DFT results

monoclinic yttrium ruthenium oxide Y2RuO6 (C2/c) | r2SCAN+rVV10 | site magnetic moment (max.): 0.85 Bohr magnetons | magnetisation μ_0M: 0.00 T | magnetic energy difference ΔE = E_other − E_FM (lowest-energy other order): -13 meV per magnetic atom
triclinic BiNbSbSe6 (P1) | r2SCAN+rVV10 | site magnetic moment (max.): 0.26 Bohr magnetons | magnetisation μ_0M: 0.00 T | abs((N_↑ − N_↓)/(N_↑ + N_↓)) at E_F: 0.00 % | magnetic energy difference ΔE = E_other − E_FM (lowest-energy other order): -9 meV per magnetic atom
rhombohedral mercury titanium vanadium sulfide Hg6Ti2VS6 (R-3) | r2SCAN meta-GGA (remark: the magnetic order is undecided) | site magnetic moment (max.): 1.25 Bohr magnetons | magnetisation μ_0M: 0.05 T | abs((N_↑ − N_↓)/(N_↑ + N_↓)) at E_F: 41 % | magnetic energy difference ΔE = E_other − E_FM (lowest-energy other order): 3 meV per magnetic atom
K2RuNbO6 (Fm-3m) | HSE06 hybrid DFT | site magnetic moment (max.): 1.53 Bohr magnetons | magnetisation μ_0M: 0.00 T | magnetic energy difference ΔE = E_other − E_FM (lowest-energy other order): -111 meV per magnetic atom
CuAsF5 (P-1) | r2SCAN+rVV10 | site magnetic moment (max.): 0.73 Bohr magnetons | magnetic energy difference ΔE = E_other − E_FM (lowest-energy other order): -26 meV per magnetic atom
SrFeC (P21/c) | r2SCAN meta-GGA | site magnetic moment (max.): 2.24 Bohr magnetons | magnetisation μ_0M: 0.00 T | magnetic energy difference ΔE = E_other − E_FM (lowest-energy other order): -303 meV per magnetic atom
orthorhombic rubidium cerium mercury oxide RbCeHgO3 (Pmmn) | r2SCAN meta-GGA (remark: the magnetic order is undecided) | site magnetic moment (max.): 0.10 Bohr magnetons | magnetisation μ_0M: 0.00 T
trigonal strontium nickel hydride Sr3Ni2H9 (P-3m1) | r2SCAN meta-GGA | site magnetic moment (max.): 0.62 Bohr magnetons | magnetisation μ_0M: 0.00 T | abs((N_↑ − N_↓)/(N_↑ + N_↓)) at E_F: 0.00 % | magnetic energy difference ΔE = E_other − E_FM (lowest-energy other order): -24 meV per magnetic atom